We ran Meep, on r2SCAN on DyHf4Hg5 in Cmmm, #65 and found that its dense-line contrast of the mask is 94.4 % and its mask's best-focus shift between two pitches is 10.6 nm.

When AlGa4Mn2Ni8Si in R-3m, #166 is calculated with Meep, on r2SCAN, the dense-line contrast of the mask is 96.0 % and the mask's best-focus shift between two pitches is 5.5 nm.

We ran Meep, on r2SCAN+rVV10 on AgB3Os2 in P-3m1, #164 and found that its dense-line contrast of the mask is 97.1 % and its mask's best-focus shift between two pitches is 5.4 nm.

We ran Meep, on r2SCAN on MnB in I41/amd and found that its dense-line contrast of the mask is 96.4 % and its mask's best-focus shift between two pitches is 5.7 nm.

When Cu5SnY12 in Immm, #71 is calculated with Meep, on r2SCAN, the dense-line contrast of the mask is 94.6 % and the mask's best-focus shift between two pitches is 12.3 nm.

When BiLa7P3S3 in R3, #146 is calculated with Meep, on r2SCAN, the dense-line contrast of the mask is 97.1 % and the mask's best-focus shift between two pitches is 5.9 nm.

When InIr2Pt4Sn in P4/mmm, #123 is calculated with Meep, on r2SCAN, the dense-line contrast of the mask is 97.5 % and the mask's best-focus shift between two pitches is 5.9 nm.

When Ir2Os2Si4SrTh in P-4m2, #115 is calculated with Meep, on r2SCAN, the dense-line contrast of the mask is 95.9 % and the mask's best-focus shift between two pitches is 5.9 nm.